single Cu atom on S-deficient freestanding monolayer 1T-SnS2, one S atom removed from the top surface; RPBE on r2SCAN+rVV10 geometries (remark: not checked against measurements); ΔE‡ for downward passage through the sheet, relative to the landing site on the upper face 1.41 eV; penetration barrier from below, relative to the landing site 1.99 eV
GaP, Ge-on-P substitution, charge -1, no free-carrier scattering, 1e20 defects/cm³; PBEsol (partly with r2SCAN force constants) + T-matrix and Boltzmann transport (remark: the same calculation in r2SCAN missed its lab check on dopants that give free carriers; the defect's scattering is probably a little low); mean inverse phonon lifetime at 0.5 THz from defect-induced force-constant changes alone 0.0017 ns⁻¹; mean inverse phonon lifetime at 1 THz from defect-induced force-constant changes alone 0.033 ns⁻¹; mean inverse phonon lifetime at 1.5 THz from defect-induced force-constant changes alone 0.24 ns⁻¹; mean inverse phonon lifetime at 2 THz from defect-induced force-constant changes alone 2.0 ns⁻¹; mean inverse phonon lifetime at 3 THz from defect-induced force-constant changes alone 31 ns⁻¹
hydroxylated m-HfO2(-111) with terminal and bridging OH coverages of 2.3 and 2.3 nm⁻², C atom (in C4H10O3P; bonded to 2 H, C and P) of reacted BuPO3H2 (split into C4H10O3P (on Hf) and H (on O)), coverage 0.76 per nm²; r2SCAN+rVV10 (remark: other products may be lower); bonded C–H distance 1.09 Å; d(C–C) 1.53 Å; bonded C–P distance 1.79 Å; vertical position with respect to the top non-H surface atom prior to adsorption 2.5 Å
Mo (110), bare, reaction [CHO2]* + Mo(CO)6 → [CHO2]Mo(CO)5* + CO at a full inhibitor layer of HCOOH (bound by HCOOH → CHO2* + ½ H2; 7.2 per nm²), 1.54 nm² cell; rev-vdW-DF2//r2SCAN+rVV10 (remark: not checked against measurements); energy of the transition state with respect to the separated reactants 1.39 eV; activation energy Ea referenced to the adsorbed state 1.69 eV; E(adsorbed products) − E(separated reactants) 0.89 eV; ΔE_rxn (separated reactants → separated products) 0.89 eV
the reaction Ru(CH2CHCH2)2* → Ru(CH2CHCH2)(CH2CHCH)* + H* on Ru(0001); r2SCAN+rVV10//rev-vdW-DF2 (remark: the same calculation in rev-vdW-DF2 missed its lab check; the barrier may be far too high, as the path may not begin at the reactant's lowest pose); activation barrier relative to the adsorbed reactant 0.52 eV
an adlayer of CH3O on Si-terminated Mo3Si(110), 1.35 nm² cell; r2SCAN+rVV10//rev-vdW-DF2 (remark: not checked against measurements; the surface itself rearranges); E_f/adsorbate (mean) at 11.8 per nm², gas references CH4, H2O and H2 0.81 eV
EtOH adsorbed on θ-TaN(0001), with a full layer of NH in the places of the next N, coverage 1.12 per nm², intact; rev-vdW-DF2 (remark: not checked against measurements; an idealized termination); adsorption energy, defined as E(adsorbate/surface) − E(surface) − E(free adsorbate) -0.39 eV
aqueous [Zn(H2NSO3)(H2O)5]⁺, octahedral, singlet, ligand bound by 1 amide N; ligand, in any protonation state: sulfamate; B3LYP-D4/C-PCM with no outer waters; bond distance d(O–H) for the H with the most positive atomic charge 0.971 Å; zero-point energy (ZPE) 434.6 kJ mol⁻¹; zinc coordination number (CN) 6
two-dimensional SnSe monolayer with the SnS-type lattice, at -2% strain along the armchair axis with the other axis held, relaxed from a polar start; r²SCAN (remark: not checked against measurements); energy of the valence band top measured from the vacuum level above -4.630 eV; CBM vs. vacuum (top surface) -3.232 eV
the reaction TaCp(CO)4* → TaCp(CO)3* + CO* on Al-terminated Al3Ta(110) precovered with 17.2 Al per nm², 1.86 nm² cell; harmonic transition-state theory on optB88-vdW//rev-vdW-DF2 (remark: the same calculation in rev-vdW-DF2 missed its lab check on clean surfaces' barriers; may be too fast, as any rise to the separated fragments isn't counted); log10 of the forward rate constant in s⁻¹ at 200 °C 5.3; log10 of the forward rate constant in s⁻¹ at 300 °C 6.7; log10 of the forward rate constant in s⁻¹ at 400 °C 7.7; log10 of the reaction probability per gas-surface collision at 300 °C -6.0
the aqueous cleavage of the Si-O bond of Si(OH)2-O in the ring Si(OH)2O(SiH2O)3 (a cluster model of SiO2) by water (helped by H3PO4), 3 further explicit waters, etchant at 1 mol/L, associative path; ωB97M-V/SMD//B3LYP-D4 (remark: this method missed its lab check; in ωB97M-V/SMD it lies below a neighboring minimum, so is no barrier from that side); ΔG_TS1 referenced to the separate reactants (Si–O bond making and H transfer, T = 25 °C) 80.2 kJ mol⁻¹; relative Gibbs energy of TS2 (hydrogen transfer, 25 °C, separated reactants as zero) 87.8 kJ mol⁻¹
amorphous InGaZnO4, In atom (bonded to 6 O; 3.78 Å from the defect) at interstitial H (charge -1; as a hydroxyl; nearest metals Ga at 2.4 Å, Ga at 2.5 Å, Zn at 2.8 Å, Ga at 2.9 Å and Ga at 3.1 Å); HSE06 on r2SCAN geometries (remark: such values missed their lab check, which had only other elements; a learned potential made the glass; metals trap two of the electrons, and in HSE06 such forms are almost never as stable as charge +1); ¹¹⁵In nuclear quadrupole coupling constant (C_Q) 263 MHz
amorphous form of Ga2O3, O atom (bonded to 2 Ga; to 3 Ga without the defect; 2.88 Å from the defect) at an O vacancy holding one H (charge -1; as H on metal; the missing O was bonded to 3 Ga; nearest metals Ga at 1.6 Å, Ga at 1.9 Å, Ga at 2.4 Å, Ga at 3.2 Å and Ga at 3.5 Å); r²SCAN (remark: not checked against measurements; a learned potential made the glass; metals trap two of the electrons, and in HSE06 such forms are almost never as stable as charge +1; without the cell's charged background, about 0.2 eV higher per unit of positive charge; with the core hole its sign may differ); initial-state oxygen 1s core-electron binding energy minus its mean value in the film without defects -0.45 eV; initial-state chemical shift of the O 1s XPS binding energy from the same atom's defect-free value -0.41 eV
pseudomorphic Fe on Ta(110), 3 monolayers; r2SCAN+rVV10; electronic work function (EWF) 4.13 eV; closest film–substrate contact to Ta, first film layer 2.59 Å; net Bader charge per atom of the first layer -0.23 e; magnitude of the Hirshfeld spin moment per top-layer atom 3.16 Bohr magnetons; top-layer d-band center, εd − EF -1.19 eV
the gas-phase insertion HfF4 + SiCl2 → Hf(SiCl2F)F3; PW6B95-D3(BJ) on a saddle from the learned potential OrbMol-v2 (remark: not checked against measurements; DFT didn't confirm this saddle); ΔEel(separated reactants → TS) for step 2 of 2 on the singlet potential energy surface -45.4 kJ mol⁻¹
Si (space group Fd-3m, cubic), ordered O-for-Si substitution (1 per 16 Si sites), neutral Si15O cell of symmetry Imm2, in shear on (111) along [11-2], other stresses relaxed; HSE06 on r2SCAN geometries (remark: not checked against measurements; the cell distorts with no load, and only one orientation of that was followed; earlier instabilities weren't tested); theoretical strength in shear τth (estimated at the strain of the r²SCAN stress peak) 7.93 GPa
the gas-phase dissociation LaFCl2 → LaFCl + Cl; r2SCAN-D4//ωB97X-D3(BJ) (remark: not checked against measurements); bond dissociation energy at 0 K 5.28 eV
conversion of 2 Ru(CO)5 and 6 SiH2I2 gas molecules into one formula unit of solid Ru2Si3 plus 3 SiI4, 10 CO and 6 H2 in the gas phase; RPBE//rev-vdW-DF2 (remark: this method missed its lab check, putting depositions too far uphill); ΔEel for the reaction 3.76 eV; Gibbs free energy of reaction at 200 °C and 1 bar partial pressure of each gas -3.12 eV; Gibbs free energy of reaction at 300 °C and 1 bar partial pressure of each gas -4.41 eV; Gibbs free energy of reaction at 400 °C and 1 bar partial pressure of each gas -5.69 eV
α-cristobalite SiO2(101) with 4.9 single silanols per nm², reaction O-[C3H9Si]* + MoO2Cl2 → O-MoOCl2(O[C3H9Si])* at a full inhibitor layer of (dimethylamino)trimethylsilane (bound by SiMe3(NMe2) + H* → SiC3H9* + C2H7N; 2.5 per nm²), 1.63 nm² cell; optB88-vdW//r2SCAN+rVV10 (remark: not checked against measurements); energy of the transition state with respect to the separated reactants 1.39 eV; activation energy Ea referenced to the adsorbed state 1.87 eV; E(adsorbed products) − E(separated reactants) -0.56 eV
clean (0001) face of Al2O3 in the alpha phase, surface Al atom (bonded to 3 O, and to Cl of the adsorbate; 0.4 Å above the adsorbate-free surface's top heavy atom; one of 3 alike) beside intact adsorbed TiCl4, coverage 0.73 per nm²; HSE06 ΔSCF on r2SCAN+rVV10 geometries (remark: its lab check passed, but had no case like this; partly dissociated, with a bond stretched by over 18%; its calibration, in a metal, may not carry over); Al 2p3/2 XPS binding energy referred to the vacuum level of the surface before adsorption and calibrated to a single measured peak 79.02 eV
a shorted capacitor of tetragonal (P4mm) BaTiO3 (001) between SrO-ended SrRuO3(001) electrodes, 25 cation planes thick, ending in TiO2, cubic perovskite SrRuO3 strained to fit the film, abrupt single-domain model, planes counted from the interface that the polarization points away from; r2SCAN+rVV10 (remark: not checked against measurements); local density of states at the Fermi energy in cation plane 19 2.3e-05 per eV per cation; local density of states at the Fermi energy in cation plane 20 1.9e-06 per eV per cation; local density of states at the Fermi energy in cation plane 21 0.00033 per eV per cation; local density of states at the Fermi energy in cation plane 22 3.2e-05 per eV per cation; local density of states at the Fermi energy in cation plane 23 0.0047 per eV per cation; local density of states at the Fermi energy in cation plane 24 0.0012 per eV per cation
amorphous In-Ga mixed oxide with a molar In-to-Ga ratio of 2:1, Ga atom (bonded to 4 O; 3.34 Å from the defect) at an O vacancy (charge 0; the missing O was bonded to 1 In and 2 Ga; nearest metals In at 1.7 Å, Ga at 1.8 Å, Ga at 2.5 Å, Ga at 3.3 Å and In at 3.4 Å); HSE06 on r2SCAN geometries (remark: such values missed their lab check; a learned potential made the glass; includes a lasting rearrangement of the glass); ⁷¹Ga QCC (C_Q) 7.9 MHz
V_O+2H complex in a-InGaZnO (In:Ga:Zn = 2:3:1); HSE06 (relaxed in HSE06) (remark: a learned potential made the glass; not checked against measurements; in r2SCAN it would probably ionise first at some sites; a larger cell would probably lower r2SCAN's barrier at some sites); standard deviation σ over sites of the smallest single-jump barrier from two H on metal atoms to molecular H2 in the 0 charge state 0.23 eV
hafnon (HfSiO4), H at an interstitial site paired with an O monovacancy, charge -3, C1 symmetry, local vibrational mode: the highest of 2, mainly a stretch of Hf-H; r²SCAN; harmonic frequency shift on replacing the defect's hydrogen with deuterium -489.0 cm^-1; harmonic frequency ratio r = ω(H)/ω(D) for deuterium substitution of the defect's hydrogen 1.404
the gas-phase reaction CH2CHCHCCH2 → CH2CHCHCCH + H; a collision-limit estimate on PBE0-D3(BJ) with Lindemann falloff (remark: not checked against measurements); log10 of the upper-bound rate coefficient in s⁻¹ (300 °C, 100 Pa N2 buffer gas) -14.2
gas-phase reaction MoOF4 + B(OH)(OSiH3)2 → Mo(OB(OSiH3)2)(OH)F4, second reactant: a molecular model of boron's hydroxyl; surface modeled: silica; ωB97X-D3(BJ) (ωB97X-V for some structures); ΔS‡(298 K, 1 bar) relative to separated reactants on the singlet surface -179.3 J/(mol K); ZPE correction to the singlet barrier height measured from the isolated reactants -7.2 kJ mol⁻¹
HfZrO4 (space group P21, monoclinic), Na-on-Hf substitution, an ordered alloy; DD-RSH-CAM (remark: this charge state isn't settled); nearest-neighbour distance dNN of Na (neighbour: O), charge +3 2.07 Å; off-center displacement of Na (charge state +3) 0.64 Å; nearest-neighbour distance dNN of Na (neighbour: O), charge +2 2.13 Å; off-center displacement of Na (charge state +2) 0.37 Å; nearest-neighbour distance dNN of Na (neighbour: O), charge 0 2.07 Å; off-center displacement of Na (charge state 0) 0.32 Å
the gas-phase dissociative ionization e⁻ + RuBr(CO)3 → RuBr(CO)2 + CO⁺ + 2 e⁻; ωB97M-V//ωB97X-D3(BJ) (remark: not checked against measurements); thermochemical reaction threshold ΔE(0 K) 15.43 eV
bare (111)-oriented silver surface, ordered monolayer of the thiol C6H6S (R-SH → RS* + ½ H2, R = phenyl), 4.63 molecules per nm², 2 per cell; r2SCAN+rVV10 on rev-vdW-DF2 geometries (remark: this kind of calculation missed its lab check; without the metal adatoms that real thiolates bind; such changes were mostly too negative); work function shift relative to the uncoated surface -0.75 eV
aqueous conversion of [Ag(H2O)5]⁺ (trigonal bipyramidal, singlet) to [Ag(H2O)2]⁺ (linear, singlet), balanced by liquid water; r2SCAN-D4/SMD//B3LYP-D4 with no outer waters (remark: not checked against measurements; a structure keeps a stray imaginary mode); standard Gibbs free energy change at 25 °C 3.2 kJ mol⁻¹
elementary step SiF2(CH3)2* + * → SiF2CH3* + CH3* on W(110); optB88-vdW//rev-vdW-DF2 (remark: the same calculation in rev-vdW-DF2 missed its lab check; the saddle is mainly another motion than the bond's breaking); activation barrier relative to the adsorbed reactant 0.79 eV; transition-state energy relative to the gas-phase reactant 0.26 eV
amorphous In-Zn mixed oxide with a molar In-to-Zn ratio of 5:1, O atom (bonded to 3 In at 2.10 to 2.15 Å), defect-free, quenched sample 1; LAK on r2SCAN geometries (remark: such values missed their lab check; a learned potential made the glass); ¹⁷O C_Q 4.99 MHz